With PET-MAD-S 1.6 (machine-learned potential), we obtain for PdCu4Au2 [P-4m2] an elastic stiffness constant C44 of 54.93 GPa, a Hill-averaged Poisson ratio of 0.363, an aggregate compressional wave velocity V_P of 3.846 km/s, a v_t (polycrystal) of 1.784 km/s and an elastic Debye temperature θ_D of 243.9 K. With r2SCAN+rVV10, we obtain for Sn2ZnCdTe4 [P3m1] (1/1 SL) (remark: doubtful: the gap is so narrow that the bands may be inverted) a hole effective mass (harmonic mean over directions) of 0.309 m₀. Calculations on Hf2Sc4CuAu [Pmmm] (1/1 SL) with DFT-HSE06 (remark: doubtful: it includes the strain energy of another functional's geometry) yield an enthalpy of formation of -0.2 eV atom⁻¹. Calculations on Sc2Os3Co [R-3m] with DFT-r2SCAN yield a total magnetic moment per atom of 0.2 μ_B/atom. With DFT-PBEsol, we obtain for NbMoAs4 [P2/m] (1 + 1 superlattice) a cell volume per atom of 17 Å3/atom. With OFR2, we obtain for Nb5Pd [P4/mmm] a D(E) averaged from about 0.4 eV below to about 0.4 eV above E_F of 1.042 states/eV per atom. Calculations on K2CeI5Br [Cm] with MACE-MPA-0+D3(BJ) (machine-learned potential) yield an enthalpy of formation of -1.7 eV atom⁻¹. With DFT-PBEsol, we obtain for Co4Ag2AlSn [P4/mmm] (2/2 SL) a total magnetic moment per atom of 0.4 μ_B/atom. With LAK, we obtain for SnPbSb2O4Cl2 [Amm2] an electron band mass of 0.41 m₀. Calculations on TiWRu6Al4 [Pmmm] (1/1 SL) with PET-MAD-S 1.6 (machine-learned potential) yield an enthalpy of formation of -0.7 eV atom⁻¹. Calculations on Sc4CuAuZnAl [R-3m] (2/2 SL) with DFT-r2SCAN yield a ρ of 5.926 g cm⁻³, an avg. NN distance r_NN of 2.830 Å, a cell parameter a of 4.725 Å, a c of 46.31 Å, a mean Cu–neighbor distance (14 nearest neighbors) of 3.070 Å and a mean Au–neighbor distance (14 nearest neighbors) of 3.107 Å. With SevenNet-l3i5 (machine-learned potential), we obtain for Ba2ZrPbO6 [C2/m] an enthalpy of formation of -2.5 eV atom⁻¹. Calculations on BiInAsP [R3m] (1 + 1 superlattice) with DFT-HSE06 (remark: doubtful: it includes the strain energy of another functional's geometry) yield an enthalpy of formation of 0.1 eV atom⁻¹. Calculations on L12 Pt3Ag [Pm-3m] with MACE-MPA-0 (machine-learned potential) yield an enthalpy of formation of 0.1 eV atom⁻¹. Calculations on BaMgPH [P3m1] with DFT-PBEsol yield a cell volume per atom of 20 Å3/atom. Calculations on V2FeRu [Pmma] (2 + 2 superlattice) with DFT-PBEsol yield a cell volume per atom of 12 Å3/atom. Calculations on Y2CrFeIn [Pmma] (2/2 SL) with PET-OMat-S (machine-learned potential) yield an enthalpy of formation of -0.1 eV atom⁻¹. Calculations on Tb2CuInC [P4/mmm] with DFT-r2SCAN yield a total magnetic moment per atom of 2.5 μ_B/atom. With r2SCAN+rVV10, we obtain for Ni2GaSnAl [P2/m] (1/1 SL) a D(E) averaged from about 0.4 eV below to about 0.4 eV above E_F of 0.232 states/eV per atom. Calculations on Fe2CoNi2Ir7 [Cmmm] (1/1 SL) with HSEsol yield a total magnetic moment per atom of 1.0 μ_B/atom. With DFT-PBEsol, we obtain for Cu2AlGaO4 [P-6m2] (2/2 SL) a K_0 of 175 GPa. Calculations on LiLa2AuO2TeS [Pmm2] (1/1 SL) with MACE-MPA-0+D3(BJ) (machine-learned potential) yield an elastic Debye temperature θ_D of 258.6 K. Calculations on Mo2RhCo [I4/mmm] with r2SCAN+rVV10 yield a D(E) averaged from about 0.4 eV below to about 0.4 eV above E_F of 0.625 states/eV per atom. With PET-OMat-S (machine-learned potential), we obtain for ZrScCu2Si2 [Pmn21] (2/2 SL) an isotropic shear modulus μ (Hill approximation) of 74.77 GPa, a Hill Young's modulus E_H of 187.7 GPa, a Hill-averaged Poisson ratio of 0.255, an aggregate compressional wave velocity V_P of 6.335 km/s, a v_t (polycrystal) of 3.634 km/s and an elastic Debye temperature θ_D of 480.8 K.